Calculated properties

We ran rev-vdW-DF2 on PNO [Cc] (remark: without LO-TO splitting) and found that its maximum zone-center phonon frequency (no LO-TO splitting) is 1234 1/cm.
When CsCl2 [I4/mmm] (-0.5% uniaxial strain along [100]) is calculated with r²SCAN (remark: without LO-TO splitting), the maximum zone-center phonon frequency (no LO-TO splitting) is 340 1/cm.
We ran HSE06 on La2CdSi [Pmmm] (remark: without LO-TO splitting) and found that its maximum zone-center phonon frequency (no LO-TO splitting) is 245 1/cm.
When Na2Li4PSb [Pmm2] is calculated with HSE06 (remark: without LO-TO splitting), the maximum zone-center phonon frequency (no LO-TO splitting) is 461 1/cm.